Calculations on ZnMnO2 in Pmc2_1 (-1% isotropic strain within the (001) plane) with rigid-ion Morse (force field) yield an E_strained − E_unstrained of 0.970 meV/atom and an average of the two in-plane principal stresses (tension taken as positive) of -1.267 GPa.

With PET-OMat-S (machine-learned potential), we obtain for AlIn2Sc3N6 in C2/m (+1.5% isotropic strain within the (001) plane) an E_strained − E_unstrained of 6.238 meV/atom and an average of the two in-plane principal stresses (tension taken as positive) of 5.645 GPa.

With PBEsol, we obtain for In7AlP3Sb5 in P3m1 (+0.8% biaxial strain in the (0001) plane) an E_strained − E_unstrained of 0.891 meV/atom and an average of the two in-plane principal stresses (tension taken as positive) of 0.801 GPa.

With MACE-MPA-0 (machine-learned potential), we obtain for Ga6P4SbAs in Pm (-3.6% biaxial strain in the (001) plane, other dimensions held) an E_strained − E_unstrained of 33.56 meV/atom and an average of the two in-plane principal stresses (tension taken as positive) of -7.121 GPa.

With PET-OMat-S (machine-learned potential), we obtain for In5PAs2Sb2 in R3m (-1.5% isotropic strain within the (0001) plane) an E_strained − E_unstrained of 3.915 meV/atom and an average of the two in-plane principal stresses (tension taken as positive) of -1.355 GPa.

Calculations on ordered Sn0.25Si0.75 in P-4m2 ((001)-plane biaxial strain: +3%, cell clamped out of plane) with GFN1-xTB (tight binding) yield an E_strained − E_unstrained of 20.89 meV/atom and an average of the two in-plane principal stresses (tension taken as positive) of 4.290 GPa.

With LDA, we obtain for TiSiO4 in P-6m2 (-0.5% uniaxial strain along [11-20]) an E_strained − E_unstrained of 0.117 meV/atom and an applied uniaxial stress (σ > 0 for tension) of -0.375 GPa.

With PET-OMat-S (machine-learned potential), we obtain for TaGeSi in Fdd2 (uniaxial [100] strain of +0.5%) an E_strained − E_unstrained of 0.270 meV/atom and an applied uniaxial stress (σ > 0 for tension) of 1.109 GPa.

With PET-OMAD-S (machine-learned potential), we obtain for W4TaGeSi9 in I4mm (-0.5% isotropic strain within the (001) plane) an E_strained − E_unstrained of 0.943 meV/atom and an average of the two in-plane principal stresses (tension taken as positive) of -2.228 GPa.

Calculations on ordered InSe0.5S0.5 in R3m (+0.75% isotropic strain within the (0001) plane) with PBE+D3(BJ) yield an E_strained − E_unstrained of 0.720 meV/atom and an average of the two in-plane principal stresses (tension taken as positive) of 0.578 GPa.

With MACE-MPA-0+D3(BJ) (machine-learned potential), we obtain for AlBiO3 in R-3 (-1.2% biaxial strain in the (0001) plane) an E_strained − E_unstrained of 2.381 meV/atom and an average of the two in-plane principal stresses (tension taken as positive) of -2.261 GPa.

Calculations on ordered Hf0.5Zr0.5Se2 in C2/m (+1% isotropic strain within the (100) plane) with PBE+D3(BJ) yield an E_strained − E_unstrained of 2.021 meV/atom and an average of the two in-plane principal stresses (tension taken as positive) of 1.309 GPa.

Calculations on AlSc2Y3N6 in P3m1 ((0001)-plane biaxial strain: -3%, cell clamped out of plane) with PBE (remark: doubtful) yield an E_strained − E_unstrained of 33.84 meV/atom.

With r2SCAN, we obtain for HgCaOS in P6_3mc (-1.6% isotropic strain within the (0001) plane) an E_strained − E_unstrained of 3.729 meV/atom and an average of the two in-plane principal stresses (tension taken as positive) of -1.914 GPa.

With r2SCAN, we obtain for Co4NiSi10 in Immm (+1.6% biaxial strain in the (001) plane) (remark: doubtful) an E_strained − E_unstrained of 6.057 meV/atom.

With PBE, we obtain for Pb3CdSn2Te6 in Amm2 (-3% biaxial strain in the (100) plane) an E_strained − E_unstrained of 24.43 meV/atom and an average of the two in-plane principal stresses (tension taken as positive) of -4.045 GPa.